Computed values

r²SCAN+rVV10 predicts that monoclinic (P21/c) HfO2 with La on 6.25% of the cation sites and compensating vacancies on 1.56% of the O sites (clamped to the polar phase's (001) plane at +1% biaxial strain, in its own lowest orientation, one quasi-random Hf30La2O63 cell) (remark: not checked against measurements) has an εr^S (static, mean) of 18.7, a static permittivity normal to the film at fixed strain, with its long axis along the film's normal and its twofold axis in the film's plane of 15.8, a mean high-frequency relative permittivity of 4.60, a smallest principal component of the clamped static dielectric tensor of 15.5, a median principal value of the static relative permittivity tensor, constant strain of 20.1 and a largest principal static dielectric constant at fixed strain of 20.4.

ωB97X-D3(BJ) predicts that gaseous BF2(OH)⁺ (doublet, cation of: difluoro(hydroxy)borane) has a B–F distance (center to ligand) of 1.277 Å, a distance between B and O of 1.526 Å, a F–B–F angle of 135 deg and a θ(F–B–O) of 112 deg.

LC-ωPBE-D3(BJ)/SMD//B3LYP-D4 predicts that the H₂O + Si(SiH₃)₂(OSiH₃)₂ reaction yielding Si(OH)(SiH₃)(OSiH₃)₂ + SiH₄ in water (in pure water, 1 M undissociated molecules, continuum solvation only) (remark: checked against only a few measurements) has a free energy of reaction ΔGr (T = 25 °C) of -113.2 kJ mol⁻¹.

r²SCAN + dilute-defect thermodynamics with r²SCAN vibrations gives Si vacancy in ZrSi (space group Cmcm) (remark: this method missed its lab check on diffusion in compounds) a log₁₀ of the thermal-equilibrium defect concentration per lattice site at 400 °C at exact stoichiometry of -16.5, a lg cd at thermal equilibrium, 400 °C, +0.2 at.% Si off stoichiometry, cd per lattice site of -26.5 and a lg cd at thermal equilibrium, 400 °C, +0.2 at.% Zr off stoichiometry, cd per lattice site of -2.4.

r2SCAN meta-GGA predicts that chlorine at the carbon position complexed with vanadium at the silicon position in 4H-CSi (4H polytype, charge -1, Cs symmetry, atom: the defect's Cl, with 3 Si and 1 V as neighbours) has a maximum eigenvalue of the atom's 3×3 on-site Hessian block (all other atoms frozen) of 12.3 eV/Å², a second-largest eigenvalue of the single-atom Hessian (all other atoms frozen) of 11.6 eV/Å² and an on-site IFC (softest axis, other atoms fixed) of 8.26 eV/Å².

harmonic transition-state theory on rev-vdW-DF2 gives *SiHCl₃ → *SiHCl₂ + *Cl on NiSi₂(111) (Si-terminated) (remark: this method missed its lab check on barriers) a log10 kf(200 °C) in s⁻¹ of 7.2, a log10 kf(300 °C) in s⁻¹ of 8.1, a log10 kf(400 °C) in s⁻¹ of 8.7, a log10(k_rev/s⁻¹) at 300 °C, per site at unit coverages of 0.2 and a log10 of the reactive sticking coefficient at 300 °C of -4.8.

r2SCAN meta-GGA predicts that an In atom (bonded to 4 O; 3.80 Å from the defect) at an O vacancy (charge 0; the missing O was bonded to 3 In; nearest metals In at 1.3 Å, In at 1.9 Å, In at 2.6 Å, In at 3.6 Å and Zn at 3.8 Å) in amorphous oxide with a metal composition of In:Ga:Zn = 3:1:2 (remark: not checked against measurements; a learned potential made the glass; with the core hole its sign may differ) has an initial-state In 1s core-level shift (CLS) from the mean In binding energy in the defect-free film of 0.12 eV and an initial-state ΔBE(In 1s) vs. the same atom without the defect of 0.04 eV.

r2SCAN meta-GGA gives asymmetric coincidence boundary in fcc Rh (Σ27, 35.4°, (1 4̄ 1)∥(1̄1 4̄ 5)) with an O interstitial (site ranked 18 of 146 by stability with a machine-learned interatomic potential (1 = most stable), 1.09 solute atoms/nm²) (remark: not checked against measurements) a solute energy relative to that at its most favourable site in bulk Rh (negative values indicate a segregation tendency) of -1.45 eV.

r2SCAN meta-GGA gives nitrogen at the oxygen position complexed with silicon at the zirconium position in monoclinic O₂Zr (space group P2₁/c) (net charge +3, at the O lattice position having 3 Zr atoms 2.05 to 2.16 Å away) an average net Bader charge of 2 oxygen atoms at a distance of 1.9 Å from the defect centre of -0.88 e, a Q_O (Bader, single atom at r = 2.2 Å from the defect centre) of -1.48 e, a Q_O (Bader, single atom at r = 2.3 Å from the defect centre) of -1.48 e, an average net Bader charge of 2 oxygen atoms at a distance of 2.7 Å from the defect centre of -1.48 e, a Q_Zr (Bader, single atom at r = 2.8 Å from the defect centre) of 2.63 e and an average net Bader charge of 2 oxygen atoms at a distance of 3.1 Å from the defect centre of -1.31 e.

harmonic transition-state theory on optB88-vdW//rev-vdW-DF2 predicts that the reaction B2* → 2 B* on Ni-terminated δ-Ni2Si(100) (axes b < a < c) (remark: the same calculation in rev-vdW-DF2 missed its lab check on barriers; the saddle has no imaginary mode on a rigid slab; the surface itself rearranges) has a log10 kf(200 °C) in s⁻¹ of 8.7, a log10 kf(300 °C) in s⁻¹ of 9.5 and a log10 kf(400 °C) in s⁻¹ of 10.0.

optB88-vdW//r²SCAN+rVV10 gives Mo(CO)6 adsorbed on a full inhibitor layer of trimethoxy(propyl)silane (bound by Si(nPr)(OMe)3 → SiC5H13O2* + CH2O* + ½ H2; 2.0 per nm²) on Mo(110) (clean surface) (in-plane cell area 1.54 nm²) (remark: not checked against measurements) a molecular ΔE_ads (negative for binding) of -0.72 eV.

r2SCAN meta-GGA predicts that an added Cu atom in a-Zr₂Al₂O₇ (q = +2, ensemble mean over amorphous models, lowest-energy site in each) (remark: this method missed its lab check; a learned potential made the glass) has a separation of the copper atom from its closest neighbor of 1.89 Å.

RPBE//rev-vdW-DF2 gives SiClN(CH₃)₂ adsorbed on the Si-terminated Mo₃Si(110) surface (remark: the same calculation in rev-vdW-DF2 missed its lab check) a formation energy relative to CH₄(g), NH₃(g), SiH₄(g), HCl(g) and H₂(g) of 0.82 eV.

transition-state theory on optB88-vdW//r²SCAN+rVV10 gives MoCl5 adsorbed on a full inhibitor layer of ethanol (bound by EtOH + OH* → C2H5O* + H2O; 4.7 per nm²) on amorphous Ta2O5 with 4.7 OH per nm² (1.27 nm² cell, gas at 10 Pa) (remark: not checked against measurements; it binds more strongly between the inhibitors; one patch of a glass that a learned potential made; rates may be too high at low temperature; the slab has a lower form; with estimated vibrations) a base-10 logarithm of the equilibrium fractional coverage of the intact adsorbate at 400 °C, without reactions of -8.3.

r²SCAN+rVV10 gives the reaction Si-O + H2 → Si-H + H-O of one molecule with one Si-O bond in HfSiO₄ glass (at one 1.65 Å bond picked as typical, with the attacked Si bonded to 4 O, and the leaving O to 1 Si and 2 Hf at angles of 95° and 127° to the bond, at the transition state) (remark: a learned potential made the glass; other bonds change too; a higher saddle may lie on the way) an imaginary frequency (rest of the glass fixed) of 743 cm-1, a Si–O distance for the scissile bond (attacked to departing atom) of 2.33 Å, a Si(attacked)–H(attacking, from the molecule) distance of 1.66 Å, a H(attacking)–H(transferred) distance of 0.88 Å and a distance between the leaving O and the transferred H of 1.41 Å.

ωB97M-V/C-PCM//B3LYP-D4 predicts that aqueous-phase scission of the silicon–germanium bond in SiH₂(OH)-GeH₃ (a molecular model for SiGe) by HF (explicit solvation by 3 further H2O, 1 mol dm⁻³ etchant, by an associative mechanism) (remark: this method missed its lab check; in ωB97M-V/SMD it lies below a neighboring minimum, so is no barrier from that side) has a ΔG(separated reactants → TS1) for Si-F formation with 2 H transfers at 25 °C of 60.9 kJ mol⁻¹ and a Gibbs energy ΔG of transition state 3 (involving 2 hydrogen transfers) at 25 °C referenced to the reactants at infinite separation of 55.6 kJ mol⁻¹.

HSE06 + a hydrogenic model with r²SCAN's band mass gives Cl on O's site in beta-Ga2O3 (space group C2/m) (on the 4i site with 3 Ga neighbours at a mean 1.91 Å) (remark: the host's gap may be too narrow; this method missed its lab check) an ε(+/0) − Ev of 4.19 eV and an Ec − ε(+/0) of 0.03 eV.

PBEsol at r²SCAN's lattice predicts that hydrogen at an interstitial site complexed with the oxygen self-interstitial in α-quartz O₂Si (charge state 0, C1 symmetry) has a H···A distance (A = nearest acceptor faced by the defect H, here O) of 1.833 Å and a length of the defect's O-H bond of 0.994 Å.

r²SCAN+rVV10//rev-vdW-DF2 gives the loss of one H atom from adsorbed HCHO to the Al/Ni-terminated NiAl(110) surface, leaving HCO* and H* (remark: the same calculation in rev-vdW-DF2 missed its lab check) an activation barrier relative to the adsorbed reactant of 0.69 eV and an energy of the activated complex relative to the reactant in the gas phase of -0.72 eV.

r²SCAN+rVV10//rev-vdW-DF2 gives Pt–acac bond cleavage in Pt(acac)2 adsorbed on Pt(111) yielding surface-bound Pt(acac) and acac fragments (acac: acetylacetonate) (remark: the same calculation in rev-vdW-DF2 missed its lab check; DFT didn't follow the whole path; the saddle is mainly another motion than the bond's breaking) an activation barrier relative to the adsorbed reactant of 1.06 eV and an energy of the activated complex relative to the reactant in the gas phase of -2.14 eV.

B3LYP-D4/C-PCM gives the intermediate in the aqueous cleavage of the Ge-Si bond of Ge(SiH3)(OH)2-SiH3 (a cluster model of SiGe) by two HF (3 further explicit waters, etchant at 1 mol/L, its parts already together, direct path with no adduct; at this point: with the bond broken and a new group on the center) an interatomic distance r(Ge-Si) for the bond to the departing group of 4.194 Å, an internuclear separation R(Ge–F) of the new bond of 1.785 Å and an angle between the newly formed bond and the leaving-group bond of 124 deg.

PBE0-D3(BJ) gives gaseous SnCl4 a dipole moment of 0.00 D, an E_HOMO of -9.78 eV, a computed HOMO-LUMO separation of 6.59 eV, a vibrational zero-point energy of 12.7 kJ mol⁻¹, a standard molar entropy at 298 K of 364 J/(mol K) and a calculated harmonic wavenumber of the strongest IR absorption band of 403 cm-1.

LAK gives InLuRh (space group Pnma) (crystal structure from r2SCAN, cell edges b, a, c in order of increasing length) a G/A (ballistic) across (001) of 0.254 ×10¹⁵ S/m², a G/A (ballistic) across (100) of 0.396 ×10¹⁵ S/m², a G/A (ballistic) across (010) of 0.557 ×10¹⁵ S/m², a G/A (ballistic) across (110) of 0.533 ×10¹⁵ S/m², a G/A (ballistic) across (101) of 0.351 ×10¹⁵ S/m² and a G/A (ballistic) across (011) of 0.515 ×10¹⁵ S/m².

LC-ωPBE-D3(BJ)/SMD//B3LYP-D4 gives the In-O bond-breaking reaction in aqueous etching of In silicate by the F⁻ ion (cluster model In(OH)₂(H₂O)-OSi(OH)₃) (explicit solvation by 3 further H2O, 1 mol dm⁻³ etchant, mechanism in which the metal first coordinates the new ligand) (remark: this method missed its lab check; includes the metal's uptake of water; the metal may hold too few waters; forms with a further bridge, which can be much lower, were left out) a ΔGPC relative to isolated reactants (T = 25 °C) of -6.6 kJ mol⁻¹.